First-principles data

AlCsGe₃O₈ (P-1)
functional: r2SCAN+rVV10
ΔH_f: -2.22 eV atom⁻¹

TaZnAl (Imma)
functional: r2SCAN meta-GGA
B_0: 169 GPa